HgAs2 (space group P43212), temperature: 600, bands: hse06, carriers: electrons, doping: 19 by AMSET without the carriers' screening of phonons (r2SCAN's bands fitted to HSE06's, with spin-orbit coupling) → rate at which polar phonons scatter electrons in the pure crystal at 600 K 47.0 per ps, Seebeck coefficient with 10¹⁹ electrons per cm³ at 600 K by AMSET -302 μV/K